{"formula": "Co2 Ga5 Hf1", "sg": "I4/mmm", "xc": "r2SCAN", "net magnetic moment μ [μB/atom]": 0.09}
{"formula": "Ba2 Be1 Pa1 S5", "sg": "P2_1", "xc": "r2SCAN+rVV10", "net magnetic moment μ [μB/atom]": 0.00}
{"formula": "Cs2PO4", "sg": "P21/m", "xc": "r2SCAN+rVV10", "net magnetic moment μ [μB/atom]": 0.14}
{"formula": "Cu1 La2 O6 Pt1", "sg": "P2_1/c", "xc": "r2SCAN+U", "net magnetic moment μ [μB/atom]": 0.10}